Simulation summary

According to r2SCAN, Co3Ni4Rh2 [C2/m] has a shortest Co–Co bond length of 2.44 angstrom, a Co–Ni nearest-neighbor distance of 2.48 angstrom, a shortest Ni–Ni bond length of 2.50 angstrom and a Co–Rh nearest-neighbor distance of 2.51 angstrom.